Simulation summary

Hf2S3 [C2/m, no. 12]; DFT (LDA); shear modulus: 59 GPa; Young's modulus: 146 GPa
Ba2W2N5 [P21/c]; DFT-r2SCAN; bulk modulus: 43 GPa
HeV8C8 [F-43m, no. 216], spin polarization neglected; DFT-r2SCAN; energy of formation: -0.1 eV per atom
Sr3SiCl2 [Immm]; r2SCAN+rVV10; net moment: 0.0 μB per atom
Ni2V4O9 [Cc, no. 9]; DFT-r2SCAN; volume: 10 Å³ per atom
(110)-oriented L21 Ni2TaGa surface; RPBE; adsorption energy of H by RPBE: -0.66 eV
V2Si2O7 [P-1]; r2SCAN+U; largest atomic moment: 1.55 μB; magnetisation: 0.00 T; lead of parallel spins over the best other order: -4 meV per magnetic atom
Sc5TaN6 [C2/m, no. 12]; DFT-r2SCAN; bulk modulus: 235 GPa
Bi16Ni7TiO48 [C2/m]; r2SCAN+U; shear modulus: 68 GPa; Young's modulus: 178 GPa
(10-10)-oriented ordered AgGa0.5Al0.5O2 surface [P-3m1, no. 164]; DFT-r2SCAN; adsorption energy of CO on a metal or metalloid ion: -0.39 eV
FeCo14Ga [Cmmm, no. 65]; DFT-r2SCAN; bulk modulus: 199 GPa
(101)-oriented LiNi4O5 surface [C2/m, no. 12]; DFT-r2SCAN; surface energy: 1.0 J/m²
Mn3Al [Fm-3m]; DFT-r2SCAN; volume: 15 Å³ per atom
wurtzite AlN [P6_3mc, no. 186], spin polarization neglected; r2SCAN+rVV10; density: 3.28 g/cm³; cohesive energy: 5.95 eV/atom [experimental value: AlN (P63mc): density = 3.3 g/cm³ (ceramic, 99% purity), cohesive energy = 266.96 kcal/mol (enthalpy of atomisation at 298.15 K)]
(10-10)-oriented Mg4Sb2O9 surface [P-3c1, no. 165]; r2SCAN+rVV10; ionization potential: 6.2 eV
Cd2SnSiP4 [I-4], Na on Cd's site; derived from HSE06, and from the study of a defect (r2SCAN, against HSE06's band edges, with one trapped carrier's self-interaction removed); distance of the dopant's acceptor level from the nearer band edge: 0.20 eV
CuCdSb [F-43m]; DFT-r2SCAN; net moment: 0.0 μB per atom
Er2C2Te [C2/m, no. 12]; r2SCAN+rVV10; density: 8.51 g/cm³; energy above competing phases: -28 meV/atom; states at Fermi level: 0.34 per eV per atom
Zn4MnS5 [P3m1]; r2SCAN+rVV10; largest atomic moment: 4.08 μB; magnetisation: 0.00 T; lead of parallel spins over the best other order: -146 meV per magnetic atom
Sr5Ge2N6 [C2/c, no. 15]; r2SCAN+rVV10; shear modulus: 37 GPa; Young's modulus: 97 GPa
ordered InAs0.9375P0.0625 [I-43m, no. 217]; r2SCAN+rVV10; bulk modulus: 61 GPa
telluronevskite (Bi3TeSe2), (0001) surface plane; rev-vdW-DF2; work function: 4.7 eV
Sr4CuFe3O12 [Im-3m, no. 229]; r2SCAN+U; bulk modulus: 147 GPa
(310)-oriented Hf3CN2 surface [Immm, no. 71]; DFT-r2SCAN; work function: 3.5 eV